DFT results

When the first intermediate in the aqueous cleavage of the Si-Si bond of SiH2(SiH3)-SiH3 (a cluster model of silicon) by OH⁻ with N(CH3)4⁺ (3 further explicit waters, etchant at 1 mol/L, its parts already together, associative path; at this point: adduct) is calculated with B3LYP-D4/C-PCM, the Si-Si distance (bond to the leaving group) is 2.347 Å, the Si-O distance (new bond) is 1.861 Å and the angle between the new bond and the bond to the leaving group is 96 degrees.
When the aqueous equilibrium [NbO(OH)3(H2O)2] + H3PO4 ⇌ [NbO(H2PO4)(OH)2(H2O)2] + H2O (ligand, in any protonation state: phosphate) is calculated with ωB97M-V/SMD//B3LYP-D4 with no outer waters (remark: not checked against measurements, and ωB97M-V/SMD's mean absolute error on binding constants is 8.1 log units), the log10 of the equilibrium constant at 25 °C is 6.6 and the standard Gibbs energy of reaction at 25 °C is -37.6 kJ/mol.
We ran r2SCAN+rVV10 + transition-state theory with a kT/h prefactor on a regular Al-O bond near the interface of amorphous HfO2 on amorphous Al2O3 (0.3 Å into the amorphous Al2O3 from interface 2, total charge 0, reaction: among the atoms of Al-O + H2, a step that breaks H-H and forms Hf-H, Hf-H and O-H) (remark: one path at one site in one model; a more direct path may be much lower; not checked against measurements) and found that its log10 of the zero-point-corrected forward rate per second (at 125 °C) is -4.8, its log10 of the zero-point-corrected forward rate per second (at 400 °C) is 2.7, its log10 of the zero-point-corrected reverse rate per second (at 125 °C) is 8.8 and its log10 of the zero-point-corrected reverse rate per second (at 400 °C) is 10.7.
When CF4 adsorbed on TiN(111) with a full monolayer of O at the next N lattice sites and 1/3 ML H bonded to the O (non-dissociative adsorption, θ = 1.08 nm⁻²) is calculated with r2SCAN+rVV10 (remark: an idealized termination), the net Bader charge on the adsorbate is -0.02 e and the work function change on adsorption is 0.02 eV.
When CH3NH* → CH3N* + H* on Ru(10-15) is calculated with harmonic transition-state theory on r2SCAN+rVV10//rev-vdW-DF2 (remark: the same calculation in rev-vdW-DF2 missed its lab check on barriers), the log10 of the forward rate constant in s⁻¹ (200 °C) is 5.0, the log10 of the forward rate constant in s⁻¹ (300 °C) is 6.5, the log10 of the forward rate constant in s⁻¹ (400 °C) is 7.5 and the log10 of the backward rate constant in s⁻¹ (300 °C, per site at unit coverages) is 2.9.
When the band of the antisymmetric N-C stretch of CH3 bonded to N (mixed with the rock of CH3 bonded to C; rock of CH3 bonded to N; one mode per cell) at the reacting site after the step O-H* + Mo(NtBu)2(NMe2)2 → O-Mo(NtBu)2(NMe2)* + HNMe2 on Q³ α-cristobalite SiO2(101) surface (4.9 SiOH nm⁻²) (simulation cell of 1.6 nm²) is calculated with PBEsol (remark: the product may have lower forms), the mean length of the stretching bonds is 1.449 Å.
We ran LAK on tetragonal BaRhGe3 (I4mm, no. 107) (r2SCAN-relaxed structure) and found that its product ρλ of resistivity and mean free path (constant mean free path, along a) is 22.0 ×10⁻¹⁶ Ω m², its product ρλ of resistivity and mean free path (constant mean free path, along c) is 16.6 ×10⁻¹⁶ Ω m² and its product ρλ of resistivity and mean free path (constant mean free path, from the conductivity's mean over directions) is 19.8 ×10⁻¹⁶ Ω m².
We ran HSE06 on Si on N's site in wurtzite GaN (P63mc) (charge 0, spin 1/2, about C1 symmetry, nucleus: Ga with 4 N at 1.93 to 1.95 Å, 4.94 Å from the atom with the most spin) and found that its quadrupole coupling eQVzz/h of ⁶⁹Ga is -3.81 MHz, its field-gradient asymmetry η is 0.87, its net spin on the atom (in its Voronoi cell) is 0.005 electrons, its net s spin on the atom (in its PAW sphere) is 0.001 electrons, its net p spin on the atom (in its PAW sphere) is 0.004 electrons and its net d spin on the atom (in its PAW sphere) is 0.001 electrons.
When a surface O atom (bonded to Ti, and to Ti of the adsorbate; level with the adsorbate-free surface's top heavy atom; one of 2 alike) beside the adsorbed product of the step O-H* + O-TiCl3* → (O)2TiCl2* + HCl (earlier: TiCl4 binds at O-H and loses Cl as HCl) on OH-terminated anatase TiO2(001) (4.7 terminal OH nm⁻²) (at a coverage of 0.78/nm²) is calculated with r2SCAN ΔSCF on r2SCAN+rVV10 geometries (remark: its lab check passed, but had no case like this; the real surface's full reconstruction is left out; the product may have lower forms), the core-level O 1s binding energy (from the vacuum level of the adsorbate-free surface, calibrated to one measured line) is 536.06 eV, the core-level O 1s binding-energy shift (relative to the substrate's own line) is 0.41 eV, the initial-state part of the O 1s shift (relative to the substrate's own line) is 0.08 eV and the final-state (screening) part of the O 1s shift (relative to the substrate's own line) is 0.33 eV.
We ran r2SCAN + defect scattering theory on the Cl_Ag defect in cubic elemental silver (Fm-3m, no. 225) and found that its residual resistivity in the dilute limit is 7.51 μΩ cm per at.%.
We ran r2SCAN on C_i–Sn_Si in silicon (charge +1, Cs symmetry, local vibrational mode: the highest of 2) and found that its isotope shift of the harmonic wavenumber (¹³C in place of ¹²C at the defect's C) is -31.7 cm-1.
When an O vacancy near the interface of HfO2/SiO2 on the (001) surface of Si (0.7 Å into the amorphous SiO2 from interface 1, the upper (001) face of Si against SiO2, total charge 0, reaction: Si-Si + HF → Si-F + H-Si) is calculated with HISS (remark: one path at one site in one model; an end point may not be fully relaxed; the path dips below its start; the reactants have a lower arrangement; not checked against measurements), the forward barrier is 1.29 eV and the reaction energy (final less initial state) is -1.84 eV.
When the Na_Hf defect in baddeleyite-type hafnium dioxide is calculated with r2SCAN (remark: this charge state isn't settled), the distance from the Na atom to its nearest neighbour, O (charge +1) is 2.04 Å, the displacement of the Na atom from the lattice site (charge +1) is 0.69 Å, the distance from the Na atom to its nearest neighbour, O (charge -1) is 2.18 Å, the displacement of the Na atom from the lattice site (charge -1) is 0.21 Å, the distance from the Na atom to its nearest neighbour, O (charge -2) is 2.20 Å and the displacement of the Na atom from the lattice site (charge -2) is 0.06 Å.
We ran r2SCAN+rVV10 on an antipolar o-Hf0.5Zr0.5O2 (010) film (Pbca, freestanding, 6 cation layers thick) (indexed using lattice parameters 10.0, 5.2 and 5.1 Å, alternating planes of hafnium and zirconium, uptake of 5 H2O per 51 Å² cell on each face) (remark: not checked against measurements; some molecules are loosely bound and turn easily; sensitive to the arrangement of H) and found that its mean bond length of O bound to 3 cations (at the face with the higher vacuum level) is 2.12 Å, its mean Bader charge of O bound to 3 cations (at the face with the higher vacuum level) is -1.33 e, its mean bond length of OH bound to 1 cation (at the face with the higher vacuum level) is 2.10 Å, its mean Bader charge of OH bound to 1 cation (at the face with the higher vacuum level) is -0.69 e, its mean bond length of OH bound to 2 cations (at the face with the higher vacuum level) is 2.15 Å and its mean Bader charge of OH bound to 2 cations (at the face with the higher vacuum level) is -0.67 e.
We ran HSE06 on r2SCAN geometries on an O atom (bonded to 1 Ga and 3 Zn; 3.99 Å from the defect) at an O vacancy holding two H (charge +2; as one H on metal and a hydroxyl; the missing O was bonded to 2 In, 1 Ga and 1 Zn; nearest metals Ga at 1.9 Å, Zn at 2.1 Å, In at 2.3 Å, In at 2.5 Å and Zn at 3.3 Å) in a-InGaZnO4 (cooling rate 3 K/ps) (remark: such values missed their lab check; a learned potential made the glass) and found that its quadrupole coupling C_Q of ¹⁷O is 2.45 MHz.
When the metathesis reaction In(CH3)3 + SiCl4 → In(CH3)2Cl + SiCl3CH3 in the gas phase is calculated with ωB97M-V//ωB97X-D3(BJ), the Eckart tunneling factor at the highest transition state (100 °C) is 1, the Eckart tunneling factor at the highest transition state (200 °C) is 1, the Eckart tunneling factor at the highest transition state (300 °C) is 1 and the Eckart tunneling factor at the highest transition state (400 °C) is 1.